First-principles data

Within r²SCAN+DMFT at 600 K, paramagnetic, orthorhombic Ti₃ScN₄ (Cmmm) is found to have a DMFT mass enhancement 1/Z of 1.18, a Sommerfeld coefficient γ per formula unit from DMFT of 8.3 mJ/(mol K²), a DMFT instantaneous local magnetic moment of 1.409 μB, a DMFT local moment m_loc on long timescales of 0.09 μB and an energy gap from paramagnetic DMFT of 0.0 eV.
TiTaN (P3m1) was studied in PBEsol+DMFT at 600 K, paramagnetic, where its DMFT mass enhancement 1/Z equals 1.08, its Sommerfeld coefficient γ per formula unit from DMFT equals 2.0 mJ/(mol K²), its DMFT instantaneous local magnetic moment equals 1.488 μB, its DMFT local moment m_loc on long timescales equals 0.06 μB and its energy gap from paramagnetic DMFT equals 0.0 eV.
Within PBEsol+DMFT at 600 K with no U on the anions, paramagnetic, CuNi3O6 (Cmmm) (double counting: following, bands: pbesol, kelvin: 600) (remark: with its metals' d counts shifted unequally) is found to have a DMFT mass enhancement 1/Z of 1.10 and a Sommerfeld coefficient γ per formula unit from DMFT of 7.3 mJ/(mol K²).
delta′-Ti2N (I41/amd) was studied in PBEsol+DMFT at 600 K, paramagnetic, where its DMFT mass enhancement 1/Z equals 1.19, its Sommerfeld coefficient γ per formula unit from DMFT equals 3.7 mJ/(mol K²), its DMFT instantaneous local magnetic moment equals 1.556 μB, its DMFT local moment m_loc on long timescales equals 0.06 μB and its energy gap from paramagnetic DMFT equals 0.0 eV.
tetragonal Ti₅Ba₂O₉ (P4/mmm) was studied in PBEsol+DMFT at 600 K, paramagnetic, where its DMFT mass enhancement 1/Z equals 1.33, its Sommerfeld coefficient γ per formula unit from DMFT equals 26.3 mJ/(mol K²), its DMFT instantaneous local magnetic moment equals 1.471 μB, its DMFT local moment m_loc on long timescales equals 0.27 μB and its energy gap from paramagnetic DMFT equals 0.0 eV.
Within r²SCAN+DMFT at 600 K, paramagnetic, V8N (P42/mnm) is found to have a DMFT mass enhancement 1/Z of 1.24, a Sommerfeld coefficient γ per formula unit from DMFT of 25.0 mJ/(mol K²), a DMFT instantaneous local magnetic moment of 1.84 μB, a DMFT local moment m_loc on long timescales of 0.19 μB and an energy gap from paramagnetic DMFT of 0.0 eV.
Within PBEsol+DMFT at 600 K, paramagnetic, monoclinic Ti₅HfN₄ (C2/m) is found to have a DMFT mass enhancement 1/Z of 1.20, a Sommerfeld coefficient γ per formula unit from DMFT of 15.5 mJ/(mol K²), a DMFT instantaneous local magnetic moment of 1.56 μB, a DMFT local moment m_loc on long timescales of 0.15 μB and an energy gap from paramagnetic DMFT of 0.0 eV.
Within PBEsol+DMFT at 600 K, paramagnetic, cubic perovskite MoBaO₃ (Pm3̄m) is found to have a DMFT mass enhancement 1/Z of 1.68, a Sommerfeld coefficient γ per formula unit from DMFT of 9.0 mJ/(mol K²), a maximum root-mean-square z component of the instantaneous local moment in DMFT of 1.82 μB, a largest long-lived local moment along one axis in paramagnetic DMFT of 0.65 μB and an energy gap from paramagnetic DMFT of 0.0 eV.